Computed values

crystal; symmetry; system; method; DD-RSH-CAM depth of the deepest anion vacancy defect level, measured from the nearer of the VBM and CBM [eV]
ZnInAlSnN4; P21; vacancy on the N sublattice; the study of a defect in DD-RSH-CAM (with r²SCAN+rVV10's lattice and size correction); 0.44